Simulation summary

* KNaSO4(01-12) (P-3m1, No. 164), top layer 2 O, then O: r2SCAN vertical relaxation of surface oxygen (negative towards the centre of the slab) -0.32 Å
* Cu5Sc5O13(211) (P1, No. 1), top layer O, then 2 O, from the bulk band edges: HSE06 valence band maximum below the vacuum level 5.85 eV
* AuBe (P213), (100) surface, ending in AuBe over AuBe: r2SCAN vertical relaxation of surface gold (negative towards the centre of the slab) -0.14 Å, vertical relaxation of surface beryllium (negative towards the centre of the slab) -0.30 Å
* Ba2GeAs2 (P2_1/c, No. 14), oxygen incorporated on the arsenic sublattice, Wyckoff position 4e (0.24, 0.6, 0.66), at the chemical potential limit most favorable to the defect: r²SCAN+rVV10 with HSE06 band edges defect formation energy ΔHD,q (q = +1, EF = EV) 1.03 eV, defect formation energy ΔHD,q (q = 0, EF = EV) 1.60 eV, defect formation energy ΔHD,q (q = -1, EF = EV) 1.82 eV
* PbAs2O6 (P-31m, No. 162), hydrogen interstitial, under the most favorable growth conditions for the defect: r²SCAN with HSE06 band edges defect formation energy ΔHD,q (q = +1, EF = EV) -0.71 eV, defect formation energy ΔHD,q (q = -1, EF = EV) 5.21 eV
* Sc5Si3 (P6_3/mcm, No. 193), isolated Ga solute atom: r2SCAN (remark: it replaces Si; with a chemical potential of -2.16 eV for the replaced atom) heat of solution ΔH_sol from the pure element -1.60 eV
* Ba2CaO2F2(101) (I4/mmm, No. 139), top layer half a plane of CaO, then F: r2SCAN vertical relaxation of surface calcium (negative towards the centre of the slab) -0.18 Å, vertical relaxation of surface oxygen (negative towards the centre of the slab) -0.18 Å
* BaRuO4F(021) (P-1, No. 2), top layer O, then O, O, O and BaRuF, from the bulk band edges: HSE06 CBM depth below vacuum 5.88 eV